Computed values

compound & symmetry & case & method & remark & ΔE_f [eV] \\
\hline
Ga₂NAs & P3m1, #156 & neutral antisite Ga on the As sublattice, 36-atom simulation cell, with respect to the elemental phases & DFT-r2SCAN & doubtful: it includes the strain energy of another functional's geometry & 1.01 \\
stannite CuZn₂InSe₄ & - & neutral Se vacancy, 32-atom simulation cell, with respect to the elemental phases & DFT-PBE & doubtful: it includes the strain energy of another functional's geometry & 2.33 \\
AuIn₂Sb₂ & P1̄, #2 & neutral antisite Sb on the Au sublattice, 30-atom simulation cell, with respect to the elemental phases & PET-MAD-S 1.6 (machine-learned potential) & - & 0.86 \\
TiNbAlC & P3̄m1, #164 & neutral Al vacancy, 32-atom simulation cell, with respect to the elemental phases & DFT-r2SCAN & - & 3.29 \\
sulvanite-type Cu₃TaSe₄ & - & neutral Cu vacancy, 32-atom simulation cell, with respect to the elemental phases & DFT-r2SCAN & - & 1.07 \\
NaGaSe₂ & I4/mcm, #140 & neutral antisite Na on the Ga sublattice, 32-atom simulation cell, with respect to the elemental phases & DFT-r2SCAN & - & 2.20 \\
BiSb₃Se₃Te₃ & Cm, #8 & neutral Te vacancy (site 3 of 3), 30-atom simulation cell, with respect to the elemental phases & r2SCAN+D3(BJ) & - & 1.72 \\
Mg₃Zn₃Se₅O & R3, #146 & neutral Zn vacancy (site 2 of 3), 24-atom simulation cell, with respect to the elemental phases & PBE+D3 & doubtful: it includes the strain energy of another functional's geometry & 3.17 \\